Calculations on the (100) surface of matlockite-type samarium oxychloride (thickness t = 3.9 Å) with PBEsol yield a density of states within about 0.2 eV of the Fermi energy of 2.035 states/eV per atom and a DOS spin polarization near EF of 100 %.